DFT results

Formula  Symmetry  Theory  Remark  Result
BaAuTeF  P4/nmm  HSE06+SOC  -  intrinsic thermopower at 600 K with a scattering rate proportional to the density of states -674 uV/K
orthorhombic SrYAgTe2Se  Cmcm  r²SCAN+SOC  The undoped crystal's own electrons and holes change the coefficient by 10 μV/K or more up to 10¹⁸ per cm³ at 900 K, and the second set's often at heavier doping and lower temperature too. Those values hang on the gap, and on giving electrons and holes the same relaxation time. r2SCAN usually makes a gap too narrow. HSE06 gives these bands a gap of 1.37 eV  intrinsic thermopower at 600 K with a scattering rate proportional to the density of states 19 uV/K
monoclinic ZrTe5  Cm  r²SCAN+SOC  The undoped crystal's own electrons and holes change the coefficient by 10 μV/K or more up to 10¹⁸ per cm³ at 300 K, up to 10¹⁹ at 600 K and up to 10²⁰ at 900 K, and the second set's often at heavier doping and lower temperature too. Those values hang on the gap, and on giving electrons and holes the same relaxation time. r2SCAN usually makes a gap too narrow. HSE06 gives these bands a gap of 0.29 eV  intrinsic thermopower at 600 K with a scattering rate proportional to the density of states 28 uV/K
tetradymite-type Sb2Te2Se  R-3m  r²SCAN+SOC  The undoped crystal's own electrons and holes change the coefficient by 10 μV/K or more up to 10¹⁸ per cm³ at 300 K, up to 10¹⁹ at 600 K and up to 10²⁰ at 900 K, and the second set's often at heavier doping and lower temperature too. Those values hang on the gap, and on giving electrons and holes the same relaxation time. r2SCAN usually makes a gap too narrow. HSE06 gives these bands a gap of 0.03 eV  intrinsic thermopower at 300 K with a scattering rate proportional to the density of states -12 uV/K; intrinsic thermopower at 600 K with a scattering rate proportional to the density of states -20 uV/K
tetragonal MgHg4S5  I-4m2  HSE06+SOC  -  intrinsic thermopower at 600 K with a scattering rate proportional to the density of states -767 uV/K; intrinsic thermopower at 900 K with a scattering rate proportional to the density of states -500 uV/K
Be4Te3Se  P-4m2  r²SCAN+SOC  -  intrinsic thermopower at 900 K with a scattering rate proportional to the density of states -57 uV/K
InS  P-6m2  r²SCAN+SOC  -  intrinsic thermopower at 600 K with a scattering rate proportional to the density of states -995 uV/K
cubic TiCoBi  F-43m  HSE06+SOC  -  intrinsic thermopower at 600 K with a scattering rate proportional to the density of states 268 uV/K; intrinsic thermopower at 900 K with a scattering rate proportional to the density of states 108 uV/K